Calculated properties

## α-cristobalite SiO₂(101) surface with 4.9 single silanols/nm², etch step (*O)3SiBr + H2O(g) → (*O)2SiBr(OH) + *OH (H2O breaking the Si-O back bond), 1.63 nm² cell
r²SCAN+rVV10 results
length of the newly formed Si–O bond in the product: 1.63 Å
length of the newly formed O–H bond in the product: 0.97 Å